DFT results

[r²SCAN] beta-Ga2O3, Hg-for-Ga substitution, charge -1, on the Ga site with 6 O at 1.94 to 2.07 Å, atom: Ga with 6 O at 1.90 to 2.06 Å, 3.1 Å from the defect: ground-state Bader charge of Ga = 2.00 e, defect-induced change in the Bader charge on gallium = 0.00 e
[r²SCAN] GaN, interstitial Pt, charge +4, atom: Ga with 4 N at 1.82 to 2.19 Å, 1 Pt at 2.45 Å and 1 Ga at 2.61 Å, 2.5 Å from the defect: ground-state Bader charge of Ga = 1.59 e, defect-induced change in the Bader charge on gallium = -0.02 e
[r²SCAN on r²SCAN+rVV10 geometries] a-InGaZnO4 (6.9 OH/nm²), Ga atom (in C2H7GaNO; bonded to O and N, and to 2 O of the surface) of the adsorbed product of the step O-Ga(NMe2)2* + H2O → O-Ga(NMe2)(OH)* + HNMe2 (earlier: Ga(NMe2)3 monomer binds at O-H and loses NMe2 as HNMe2), surface coverage 0.86 nm⁻² (remark: one small patch, and a learned potential made the glass; the surface is metastable, as it has a lower form; the product may have lower forms): ground-state Bader charge of Ga = 1.83 e, Bader charge of Ga with the core hole (hole charge included) = 2.20 e, increase in the adsorbate's Bader electron population with the core hole (an overestimate of the charge transfer) = 0.35
[r²SCAN on r²SCAN+rVV10 geometries] bare (100) face of TiN, Ga atom (in C2H6Ga; bonded to 2 C, and to N and Ti of the surface) of the adsorbed product of the step GaMe3 → GaMe2* + Me*, surface coverage 0.86 nm⁻² (remark: the program warned about the relaxation's electronic state; the product may have lower forms): ground-state Bader charge of Ga = 0.68 e, Bader charge of Ga with the core hole (hole charge included) = 0.81 e, increase in the adsorbate's Bader electron population with the core hole (an overestimate of the charge transfer) = 0.78
[r²SCAN] AlSc [Pm-3m, #221], Ga-for-Al substitution: q_Bader(Ga) = -1.52 e, Ga site moment, m(Ga) = 0 μB, V_rel = -1.0 Å³, shortest Ga-Sc interatomic distance = 2.89 Å, shortest Ga-Al interatomic distance = 3.40 Å
[r²SCAN on r²SCAN+rVV10 geometries] bare (110) face of GaAs, surface Ga atom (bonded to 3 As, and to N of the adsorbate; 0.3 Å below the adsorbate-free surface's top heavy atom; one of 2 alike) beside intact adsorbed Hf(NMe2)4, surface coverage 0.74 nm⁻²: ground-state Bader charge of Ga = 0.84 e, Bader charge of Ga with the core hole (hole charge included) = 0.81 e